First-principles data

MoNi4 (I4/m), (101) surface, 11.9 Å film by r2SCAN+SOC => E_vac − E_F 4.7 eV
HfZrNb₂Sn₂ (#107), (100) surface, 4.0 Å thick film by BLYP => E_vac − E_F 3.3 eV
ScZrTiAl (#129), (100) surface, 4.2 Å thick film by MS1 => E_vac − E_F 3.2 eV
SrRhAs (#194), (112̄0) surface, 8.3 Å thick film by HSE06 => E_vac − E_F 3.4 eV
AuIn₆Bi₂ (#10), (100) surface, 13.4 Å thick film by WC => E_vac − E_F 4.1 eV
AlBAs₂ (#115), (100) surface, 5.5 Å thick film by r2SCAN+D3(BJ)-ATM (remark: doubtful) => E_vac − E_F 5.1 eV
Au₂Cu₂SnBi (#107), (100) surface, 6.3 Å thick film by r2SCAN => E_vac − E_F 4.4 eV
CoPdP (P4/nmm), (100) surface, 7.1 Å film by r2SCAN+rVV10 => E_vac − E_F 4.9 eV
FeCo₂Ni₂ (#160), (112̄0) surface, 3.7 Å thick film by LDA => E_vac − E_F 4.4 eV
Au₈AgZn₆, (0001) surface slab, ≈11-Å-thick layer with the outermost Au substituted by Cu, indices in the ordered crystal's lattice basis by r2SCAN (remark: doubtful: the k-mesh, or the interpolation on it, may be too coarse) => E_vac − E_F 4.5 eV
BaSrCu₂Si₂, (112̄0) surface slab, thickness ~8 Å, La replacing the outermost Ba atoms by HSE06 (remark: doubtful: this k-mesh is coarse for a metal) => E_vac − E_F 3.6 eV
HfZrAs₂S₂ (#44), (100) surface, 7.1 Å thick film by PBEsol => E_vac − E_F 4.2 eV
InAu₂Sb (#166), (112̄0) surface, 10.4 Å thick film by HSE06 (remark: doubtful: the cell's symmetry or starting geometry may have kept it from a lower structure) => E_vac − E_F 4.5 eV
BaZn2Al (R3m), (11-20) surface, 6.5 Å film by r2SCAN => E_vac − E_F 3.1 eV
Y₄Rh₂Au (#166), (101̄1) surface, 8.2 Å thick film by PBEsol => E_vac − E_F 2.8 eV
Pt₂NiAl₄ (#166), (101̄0) surface, 3.6 Å thick film by HSE06 => E_vac − E_F 4.1 eV